Compound	Space group	Functional	Energy of Ni²⁺'s ³T2 band [eV]	Energy of Ni²⁺'s ³T1(F) band [eV]	Energy of Ni²⁺'s ³T1(P) band [eV]
O32Ti13Zn6	#10	NEVPT2	0.80	1.37	3.06
O12Ti5Zn2	#186	NEVPT2	0.79	1.36	3.04
ordered Mg0.2Cd0.8O	#12	NEVPT2	0.96	1.64	3.24